HSE06 at r2SCAN's lattice run on diamond cubic Si (space group Fd-3m, cubic), F-Se pair (F_i–Se_Si), q = 0, point group C1, approximately Cs finished: bond length F-Si (at the defect, 64-site cell, one k-point) = 1.617 Å
RPBE at r2SCAN's lattice run on quartz (SiO2) (space group P3221, trigonal), vacancy-F pair (V_O–F_O), charge state 0, C1 symmetry finished: bond length F-Si (at the defect) = 1.603 Å